Calculations on a sheet of BiSbGa2Te6 (+1.5% biaxial strain in its plane) with LDA yield a conduction-band effective mass of 0.20 m0.
Calculations on Cu4S2TeSe (P-6m2) with PBEsol yield a density of 6.745 g/cc, a mean nearest-neighbor separation of 2.479 Å, an a of 3.658 Å and a mean first-shell distance at the Cu site of 2.541 Å.
Calculations on elemental gallium-I (-1.5% biaxial strain in the (001) plane) with BLYP yield a calculated electronic band gap of 0.00 eV. In the lab, unstrained Ga (Cmce) shows a band gap of 0 eV (a metal, no gap).
Calculations on O₆SnSr₂Ti (Fm3̄m) with B3LYP yield a calculated electronic band gap of 4.92 eV.
Calculations on EuTiO3 (I4/mcm) (+1.2% biaxial strain in the (001) plane) with LDA yield a largest single-site spin moment (m_max) of 6.467 μ_B, a ΔE vs. the undeformed cell of 3.495 meV atom⁻¹ and an average in-plane normal stress (+ tensile, − compressive) of 4.051 GPa.
Calculations on Fe₂MnNi₅Pd₄ (Pmm2) with LDA yield a mean density of states in a window of roughly ±0.4 eV centred on EF of 0.839 states/eV per atom, a near-EF spin polarization of -37.18 % and a largest single-site spin moment (m_max) of 3.465 μ_B.
Calculations on Fe₆Pd₅Pt (P4/mmm) with MACE-MPA-0 (machine-learned potential) yield a lowest optical phonon frequency at Γ (imaginary shown as negative) of 41.50 cm-1.
Calculations on O₈PbSi₂W (Pm) with r2SCAN yield a calculated electronic band gap of 0.72 eV.
With PBEsol, we obtain for AlInO₃ (Cm) (-2% biaxial strain in the (001) plane) a largest O–ligand distance in the first coordination shell of 2.175 Å and an out-of-plane strain normal to (001) of 1.032 %.
With PBEsol, we obtain for InGa3O6 (Cm) a conduction-band effective mass of 0.22 m0.
With PBE, we obtain for CuAu-ordered Ga₀.₅In₀.₅Sb an average volume per atom of 33.2 Å³ per atom.
With PBE, we obtain for IrCuAl2 (P63mc) (+2.4% uniaxial strain along [1-100]) a mean density of states in a window of roughly ±0.2 eV centred on EF of 0.418 states/eV per atom.